Simulation summary

According to HSEsol, Hf₃Br₂Cl₄ (space group P3m1) has a calculated energy band gap of 1.08 eV.

At the MACE-MPA-0 (machine-learned potential) level, SrHgF₄ (space group Cmcm) shows an atomic volume of 19.5 A^3/atom.

According to r²SCAN, Pd₆AuCu (space group P4/mmm) (+2.4% uniaxial deformation along [001], cell otherwise fixed) has an electronic density of states near the Fermi level (within about 0.2 eV) of 1.009 states/eV per atom, a strain energy E_s of 5.687 meV/atom and a stress along the uniaxial loading direction (positive for tension) of 4.877 GPa.

Experiment gives Sc2Si2O7 (thortveitite, C2/m) at ambient pressure a refractive index of 1.809 (single crystal, at 589 nm, greatest principal value). According to HSE06+BSE, thortveitite (Sc₂Si₂O₇) (5 GPa) has a binding energy of the first direct exciton of 1.139 eV, an energy of the lowest optically active exciton of 6.004 eV and an index of refraction at 589 nm (excitons included) of 1.877.

According to MACE-MPA-0 (machine-learned potential), Ni₉AlSn₂ (space group P4/mmm) has an atomic volume of 12.4 A^3/atom.

At the MACE-MPA-0 (machine-learned potential) level, Cd₄SnO₅ (space group I4) shows a K_0 of 104 GPa.

At the HSE level, Sc₈In₂AlGa (space group Imm2) shows an electronic density of states near the Fermi level (within about 0.4 eV) of 0.861 states/eV per atom.

At the rev-vdW-DF2 level, HCl₃ (space group P2₁/m) shows an energy at which optical absorption first reaches 10 per micrometre of 3.010 eV, a reflectance (589 nm) of 10.37 %, a refractive index at 589 nm of 1.945, an extinction coefficient at 589 nm of 0.087, a refractive index at 193 nm of 2.191 and an extinction coefficient at 193 nm of 0.155.

At the r²SCAN level, Pt₄Ni₃Sn (space group I4/mmm) (AFM, alternating (100) planes) shows an electronic density of states near the Fermi level (within about 0.4 eV) of 0.882 states/eV per atom, a max. atomic spin moment m_s of 0.908 μB and a total energy relative to the FM-initialised calculation of 38.83 meV per Ni atom.

According to GGA-PBEsol, CdZnS₂ (space group P4̄m2) ((110) biaxial strain, ε = +1.6%) (remark: without LO-TO splitting) has a highest-frequency Γ mode without LO–TO splitting of 312 cm⁻¹.

According to BEEF-vdW, Sr2Pd3ZnGe4 (space group P-4m2) (+1% uniaxial strain along [001], other dimensions held) has a calculated energy band gap of 0.00 eV.

According to SOGGA, Ir₅CoNi₂ (space group I4/mmm) has a calculated energy band gap of 0.00 eV.

At the GGA-PBEsol level, CaLaY₂Te₄ (space group Imma) (Imma atomic arrangement with 46% mixed pairs) shows an electronic density of states near the Fermi level (within about 0.4 eV) of 0.522 states/eV per atom and an energy per atom referenced to the P2/m atomic arrangement of 0.026 meV/atom.

According to GGA-PBEsol, InSc4N5 (space group I4/m) has an atomic volume of 11.5 A^3/atom.

According to PET-OMat-S (machine-learned potential), SnSb₂Se₂Te₂ (space group I4̄m2) has a ΔH_f of -0.11 eV/atom.

At the GGA-PBEsol level, In₃Ga₅P₇Sb (space group Pm) shows a reflectance (589 nm) of 38.57 %, a refractive index at 589 nm of 4.162, an extinction coefficient at 589 nm of 0.675, a refractive index at 193 nm of 1.119 and an extinction coefficient at 193 nm of 2.566.

At the revTPSS level, Ga2BN3 (space group Imm2) (at 10 GPa) shows an atomic volume of 9.0 A^3/atom.

Experimentally, unstrained ZnS (wurtzite, P63mc) has a density of 4.09 g/cm³ (natural mineral). According to r²SCAN, ZnS (space group P3m1) (-1.6% biaxial strain in the (11-20) plane) has a lattice parameter along the a axis of 3.776 Å, a lattice parameter c of 30.62 Å, a mass density of 4.219 g/cc, an average nearest-neighbor distance ⟨d_NN⟩ of 2.312 Å, a shortest S–neighbor distance in the first coordination shell of 2.309 Å and a distance from sulfur to the furthest atom in its first coordination sphere of 2.327 Å.

According to GGA-PBEsol, ZrVW (space group Imma) has an atomic volume of 17.1 A^3/atom.

At the HISS level, C₁₈H₁₀Se₄ (space group P1̄) shows an average electron effective mass of 0.62 mₑ.

In experiments on FeCo (phase not stated), the band gap is 0 eV (metallic, no gap). At the HSE level, FeCo (space group Pnma) shows a calculated energy band gap of 0.00 eV.

At the GGA-PBEsol level, BiTeSe3 (space group P21/m) (at 2 GPa) shows a calculated energy band gap of 0.00 eV.

At the MACE-MPA-0 (machine-learned potential) level, WMoCo (space group P3m1) shows a C11 of 266.0 GPa, a C12 of 276.3 GPa, a C13 of 152.9 GPa, a C33 of 316.2 GPa and a C44 of -184.5 GPa.

According to LDA, SnSbAs2 (space group R3m) has a ΔH_f of 0.03 eV/atom.